r2SCAN+rVV10 predicts that trigonal Y₂PtTe₂ in P3̄m1 has a formation energy from the elements of -1.17 eV per atom. PBEsol predicts that orthorhombic Ca₄AlSi₃ in Imm2 has a shear elastic modulus of 37 GPa and a Young's modulus E of 89 GPa. r2SCAN+rVV10 predicts that tetragonal La₃SnO₂ in I4/mmm has a formation energy from the elements of -2.45 eV per atom. r2SCAN predicts that cubic ordered Rb₀.₅K₀.₅UO₃ in Fm3̄m has a D_calc of 7.18 g/cm3, an energy relative to competing phases of 1 meV/atom and an energy of cohesion of 6.15 eV per atom. r2SCAN gives cubic Hf₃AlC in Pm3̄m a bulk modulus K of 156 GPa. r2SCAN predicts that monoclinic NaAg₃O₄ in P2₁/c has a relative mass loss Δm/m0 for the first O₂ release step of 7.8 %. r2SCAN predicts that orthorhombic Sc₆Ni₅(011) in Immm (treated as non-magnetic) has a WF of 3.08 eV. r2SCAN+rVV10 gives orthorhombic Sc₇GeS₅ in Cmcm a bulk modulus K of 103 GPa. r2SCAN predicts that trigonal Zr₂Pt₂N(011̄2) in P3̄m1 has a specific surface energy of 1.23 J m⁻². r2SCAN+rVV10 gives monoclinic AgAlP₂S₆ in C2 a net spin moment of 0.00 μB/atom. r2SCAN predicts that a neutral missing Ni atom (V_Ni) in monoclinic NiRu₃Sb₈ in P2/m has a vacancy-induced change in total magnetic moment of -1.97 μ_B. r2SCAN+rVV10 gives orthorhombic ordered KTa₀.₅Nb₀.₅O₂ in Pmma a shear elastic modulus of 104 GPa and a Young's modulus E of 257 GPa. r2SCAN predicts that tetragonal Pt₇Al(101) in P4/mbm has a specific surface energy of 1.88 J m⁻². r2SCAN+rVV10 gives Ac3AgSiSe7 in P63 a D_calc of 6.85 g/cm3, an energy relative to competing phases of -52 meV/atom and an energy of cohesion of 4.92 eV per atom. r2SCAN+rVV10 predicts that In3SbTe2 in P3m1 has a formation energy from the elements of -0.33 eV per atom. r2SCAN+rVV10 gives betaII-Li₃VO₄(010) an ionization potential (IP) of 6.53 eV.